First-principles data

TaNiGa (Cmcm) | r2SCAN | E_f -0.39 eV atom⁻¹